Calculations on the Sn_V defect in hexagonal SbVSe4 (space group P-6m2, no. 187) ((0001) biaxial strain ε_∥ = +2% (ordered-cell indexing), 1 of 4 sublattice sites) with rev-vdW-DF2 (remark: doubtful) yield a net spin magnetisation per cell of 3.36 μB. With HSE, we obtain for the Br_Te defect in trigonal MoSeTe (space group P-3m1, no. 164) ((0001) biaxial strain ε_∥ = +1.2% (ordered-cell indexing), 1 of 8 sublattice sites) (remark: doubtful) a net spin magnetisation per cell of 1 μB. Calculations on the Ga_P^0 defect in rhombohedral GaP (space group R-3m, no. 166) (28-atom supercell) with RPBE yield a net spin magnetisation per cell of 0.012 μB and a maximum site-projected spin moment of 0.003 μB. Calculations on the Ta_Hf defect in monoclinic HfS3 (space group P21/m, no. 11) (+1.5% biaxial strain in the (001) plane, 1/8 doping) with DFT-LDA (remark: doubtful: the moment doesn't fit the electron count, so bands are partly filled on this k-mesh) yield a net spin magnetisation per cell of 0.692 μB and a maximum site-projected spin moment of 0.222 μB. With PBE+D4, we obtain for the Sb_i^0 defect in monoclinic In2Al3As4Sb (space group Cm, no. 8) (30-atom supercell) (remark: doubtful: the moment doesn't fit the electron count, so bands are partly filled on this k-mesh) a net spin magnetisation per cell of 0.557 μB and a maximum site-projected spin moment of 0.352 μB. Calculations on Ge substituting for Sb in Al4PAs2Sb (space group R3m) (1 in 4) with GGA-PBE (remark: doubtful: the moment doesn't fit the electron count, so bands are partly filled on this k-mesh) yield a net spin magnetisation per cell of 0.556 μB and a maximum site-projected spin moment of 0.156 μB. With DFT-LDA, we obtain for the Vac_Si^0 defect (4-fold site) in rhombohedral Ge3Si3N8 (space group R-3m, no. 166) (28-atom supercell) (remark: doubtful) a net spin magnetisation per cell of 0.005 μB and a maximum site-projected spin moment of 0.001 μB. Calculations on the N_O defect in monoclinic NaO4I (space group C2/c, no. 15) (1 of 16 replaced) with LAK yield a net spin magnetisation per cell of 1 μB and a maximum site-projected spin moment of 0.619 μB. Calculations on Pb substituting for In in InGaSe2 (space group P-3m1) (under -1.2% of biaxial strain in the (0001) plane, 12.5% Pb) with r²SCAN+D3(BJ) (remark: doubtful: the moment doesn't fit the electron count, so bands are partly filled on this k-mesh) yield a net spin magnetisation per cell of 0.729 μB and a maximum site-projected spin moment of 0.122 μB. With GGA-PBE, we obtain for the P_S defect (next to 3 Mo) in hexagonal WMoS4 (space group P-6m2, no. 187) (25% P substitution) (remark: doubtful) a net spin magnetisation per cell of 0.046 μB and a maximum site-projected spin moment of 0.028 μB. Calculations on the Vac_Al^0 defect in trigonal AlSb (space group P3m1, no. 156) (+0.8% biaxial strain in the (0001) plane, 36-atom supercell) with DFT-LDA (remark: doubtful) yield a net spin magnetisation per cell of 0.479 μB and a maximum site-projected spin moment of 0.072 μB. Calculations on a neutral Ga vacancy in In2GaAlO6 (space group R3) (40-atom cell) with GGA-PBE yield a net spin magnetisation per cell of 2.999 μB and a maximum site-projected spin moment of 0.410 μB. With r²SCAN+rVV10, we obtain for Cd substituting for In in InAl2P3 (space group I-4m2) (1 in 5) (remark: doubtful: the moment doesn't fit the electron count, so bands are partly filled on this k-mesh) a net spin magnetisation per cell of 0.723 μB and a maximum site-projected spin moment of 0.047 μB. Calculations on Sn substituting for Ga (site 2 of 2) in defect chalcopyrite HgGa2Se4 (space group I-4) (1 in 10) with GGA-PBEsol yield a net spin magnetisation per cell of 0.926 μB and a maximum site-projected spin moment of 0.124 μB. With DFT-LDA, we obtain for the Fe_Ga defect (next to 3 P and 1 Sb) in monoclinic Ga5P2As2Sb (space group Cm, no. 8) (1 of 15 replaced) (remark: doubtful: the moment doesn't fit the electron count, so bands are partly filled on this k-mesh) a net spin magnetisation per cell of 3.978 μB and a maximum site-projected spin moment of 3.154 μB. With r²SCAN, we obtain for the Pb_S^0 defect (site 1 of 2) in monoclinic Pb4S2SeTe (space group P2/m, no. 10) (32-atom supercell) a net spin magnetisation per cell of 2 μB and a maximum site-projected spin moment of 0.412 μB.